Simulation summary

According to r2SCAN meta-GGA, a freestanding (001) thin film (t = 2.98 nm) of TiSi2 (space group Fddd) (a < b < c setting, 14 atomic planes, ordered F adatoms on the top face, coverage 5.1 nm⁻²) has a vertical distance of fluorine above the slab's uppermost atom of 1.80 Å and a minimum distance between adsorbed F and its nearest Ti neighbor of 1.80 Å.